Calculated properties

Calculations on SnBi [Fm-3m] with PET-OMAD-S (machine-learned potential) yield an average volume per atom of 30.6 Å3/atom.
With GGA-PBEsol, we obtain for Co2SmGe2 [I4/mmm] (-0.8% equibiaxial strain in (001)) a total magnetic moment per atom of 1.16 Bohr magnetons per atom.
Calculations on lanthanum pyrosilicate [Fd-3m] (-2.4% axial strain in the [001] direction) with GGA-PBEsol yield a strain energy of 4.645 meV atom⁻¹ and a uniaxial stress (+ tensile, − compressive) of -5.294 GPa.
With GGA-PBEsol, we obtain for Ir3Pd3GeSi2 [P-6] a theoretical density of 13.25 g/cm^3, a mean nearest-neighbour (NN) spacing of 2.442 Å, a cell length a of 6.344 Å, a unit-cell parameter c of 3.684 Å and a mean Ir-site bond distance (CN = 4) of 2.427 Å.
Calculations on rock-salt vanadium(IV) carbide [Fm-3m] with r²SCAN yield a N(E) within ~0.2 eV of EF of 0.542 states/eV per atom and a Fermi-surface average of vF of 4.869 10⁵ m/s.
With LDA, we obtain for MoCaS2Cl [I-4m2] (-3% axial strain in the [100] direction) a N(E) within ~0.2 eV of EF of 0.535 states/eV per atom and a uniaxial stress (+ tensile, − compressive) of -1.837 GPa.
With GGA-PBE, we obtain for ZrSi3C2Ge2 [P3m1] a theoretical density of 4.746 g/cm^3, a mean nearest-neighbour (NN) spacing of 2.146 Å, a cell length a of 3.138 Å, a unit-cell parameter c of 14.15 Å and a mean Zr-site bond distance (CN = 10) of 3.014 Å.
With CHGNet 0.3.0 (machine-learned potential), we obtain for GaInPSb [Pmm2] (remark: doubtful: it relaxed to a cell whose proportions differ from the given one's by over 8%; without LO-TO splitting) a highest phonon wavenumber at q = 0 (without LO–TO splitting) of 213 1/cm.
With PBE+D3(BJ), we obtain for Al4P2AsSb [R3m] a computed lowest direct bandgap of 0.596 eV.
Calculations on SnCsCl2Br perovskite [P4/mmm] (+3% equibiaxial strain in (001)) with GGA-PBEsol yield an average volume per atom of 37.3 Å3/atom.
With GW (G₀W₀@PBE), we obtain for ordered Ge0.5Si0.5N [P3m1] a computed band gap of 2.38 eV.
Calculations on B2 osmium monosilicide with LAK (remark: doubtful) yield a N(E) within ~0.2 eV of EF of 0.127 states/eV per atom.
With GGA-PBE, we obtain for ordered Ba0.5Sr0.5F2 [Imma] a me* of 0.54 m0.
With GGA-PBE, we obtain for tungstia [P-421m] (+2% equibiaxial strain in (001)) (remark: doubtful) a hole effective mass (harmonic mean over directions) of 1.785 m0.
Calculations on AlBaSiH [P3m1] (-1% equibiaxial strain in (0001)) with GW (G₀W₀@PBE) yield a computed band gap of 1.19 eV.
Calculations on Al6Ga3Co2Ca [P6/mmm] with GGA-PBE yield a total magnetic moment per atom of 0.00 Bohr magnetons per atom.